Calculated properties

r2SCAN meta-GGA gives Hf4ZrC4(201) [C2/m] a work function φ of 3.35 eV.
r²SCAN+D4 predicts that Bi3Se4(0001) [R-3m] has a work function φ of 4.63 eV.
r2SCAN meta-GGA predicts that La6Co13Bi(001) [I4/mcm] has a work function φ of 3.55 eV.
r2SCAN meta-GGA gives the (10-12) surface of Sc5Ge3N [P63/mcm] a work function φ of 3.92 eV.
r2SCAN meta-GGA gives the (132) surface of Mg3RhSn [Cmcm] a work function φ of 3.94 eV.
r2SCAN meta-GGA predicts that ScPtSi2(113) [Pnma] has a work function φ of 4.34 eV.
r²SCAN+rVV10 predicts that Mg3Pd4Sb(01-15) [R-3m] has a work function φ of 4.03 eV.
r2SCAN meta-GGA gives the (11-20) surface of Th5CSb3 [P63/mcm] a work function φ of 3.65 eV.
r2SCAN meta-GGA gives the (101) surface of Y4Fe3Al16 [P4/mmm] a work function φ of 4.08 eV.
r2SCAN meta-GGA gives the (110) surface of Fe5AlSi4 [P4/mmm] (no spin) a work function φ of 4.89 eV.
r²SCAN+rVV10 predicts that the (001) surface of TlHo3Te2 [Immm] has a work function φ of 3.17 eV.
r2SCAN meta-GGA gives Rh3Si4(211) [Pnma] a work function φ of 4.75 eV.